HSE06 hybrid DFT run on PtCuAl2 (space group Cmme) (remark: doubtful: it includes the strain energy of another functional's geometry) finished: heat of formation = -0.72 eV atom⁻¹
PET-OMAD-S (machine-learned potential) run on orthorhombic Nb2TaMo (space group No. 47) finished: atomic volume = 16.9 Å^3/atom
DFT (PBEsol) run on monoclinic MgZn5CdSe7 (space group No. 8) finished: lowest zone-center optical phonon frequency (negative if imaginary) = 32.99 1/cm
DFT (PBEsol) run on tetragonal PtAg2Cu4 (space group No. 139) finished: ρ(300 K) = 5.7 uOhm cm
r2SCAN meta-GGA run on triclinic Ba2IrBiO6 (space group No. 2) (remark: doubtful) finished: calculated electronic band gap = 0.00 eV
PET-OMAD-S (machine-learned potential) run on Al2AsSb (space group Pmn21) finished: heat of formation = -0.25 eV atom⁻¹
SevenNet-l3i5 (machine-learned potential) run on rhombohedral LaPdAl4Ge2 (space group No. 166) finished: atomic volume = 20.8 Å^3/atom
DFT (PBEsol) run on monoclinic Ag3SiF7 (space group No. 8) finished: shortest center-to-vertex distance in the F coordination polyhedron = 1.685 angstrom, longest F bond length in the first coordination shell = 2.212 angstrom
DFT (PBEsol) run on cubic Ta2MoIr (space group No. 225), on the lattice of Ta2NbIr (remark: without LO-TO splitting) finished: highest optical phonon frequency at Γ = 220 1/cm
r2SCAN meta-GGA run on Pt2Au3 (space group R-3m) finished: atomic volume = 16.5 Å^3/atom
DFT (PBEsol) run on orthorhombic Mn3Mo (space group No. 71), -1.6% biaxial strain in the (001) plane finished: DOS near EF (about ±0.2 eV) = 1.446 states/eV per atom, average Fermi velocity = 2.352 10⁵ m/s, spin polarisation of the electronic states near the Fermi level = 48.82 %, maximum atom-resolved spin moment = 1.470 μB, E(ε) − E(0) = 7.624 meV/atom, mean biaxial stress (tension positive) = -6.098 GPa
r2SCAN meta-GGA run on monoclinic Cu2ZnICl3 (space group No. 8) finished: mean nearest-neighbour (NN) distance of iodine for a coordination number of 3 = 2.568 angstrom, mean nearest-neighbour (NN) distance of chlorine for a coordination number of 3 = 2.330 angstrom
HSE06 hybrid DFT run on Mg2ZnO3 (space group P42/mmc) finished: calculated electronic band gap = 3.72 eV
MACE-MPA-0 (machine-learned potential) run on MnCo2Ge (space group Fm-3m), +1.6% uniaxial strain along [111] finished: atomic volume = 11.9 Å^3/atom
TM run on cubic KRbNaBiF6 (space group No. 216) finished: effective mass of electrons = 1.24 m_0
r2SCAN meta-GGA run on CsSrIrH6 (space group F-43m) finished: unit-cell parameter a = 8.186 angstrom, density = 5.072 g/cm3, mean nearest-neighbour (NN) spacing = 1.954 angstrom
DFT (PBEsol) run on tetragonal GaAlP2 (space group No. 115) (remark: without LO-TO splitting) finished: highest optical phonon frequency at Γ = 434 1/cm
r2SCAN meta-GGA run on rhombohedral In4NPAs2 (space group No. 160), +2% uniaxial strain along [1-100] finished: unit-cell parameter a = 4.142 angstrom, length of lattice vector c = 40.24 angstrom, density = 5.530 g/cm3, mean nearest-neighbour (NN) spacing = 2.441 angstrom, shortest center-to-vertex distance in the P coordination polyhedron = 2.528 angstrom, longest P bond length in the first coordination shell = 2.562 angstrom
r2SCAN meta-GGA run on Sr3CaAg6In2 (space group Pm) finished: DOS near EF (about ±0.4 eV) = 0.518 states/eV per atom, largest normal-mode wavenumber at the simulation cell's Brillouin-zone center = 153.9 1/cm, Sr2Ag3In–Ca2Ag3In mixing energy (Cm endmembers as reference) = 2.777 meV/atom
r2SCAN meta-GGA run on orthorhombic PbTi2O5 (space group No. 59), at 3 GPa finished: longest Ti bond length in the first coordination shell = 2.015 angstrom, relative change in volume ΔV/V0 = -11.78 %
DFT (PBEsol) run on orthorhombic K2MgZnAu2Se4 (space group No. 21) finished: ε(0) = 14.0
RPA@r2SCAN run on trigonal SbB3P2As2 (space group No. 156) finished: heat of formation = -0.16 eV atom⁻¹
r2SCAN-L run on trigonal MgAs2O6 (space group No. 162) finished: effective mass of electrons = 0.38 m_0
r2SCAN+rVV10 run on cubic LuNi4Ge (space group No. 216) finished: heat of formation = -0.33 eV atom⁻¹